First-principles data

## hauerite (MnS2) (space group Pa-3)
r²SCAN results
formation energy: -0.72 eV per atom
experiment: formation enthalpy -223.8 kJ/mol (hauerite, 298 K)